Calculated properties

wurtzite-stannite Cu₂MnGeS₄, sheared by +1.5% between the [001] and [100] axes by DFT (PBE) (remark: doubtful: the gap is so narrow that the bands may be inverted) => electron effective mass m* 1.40 mₑ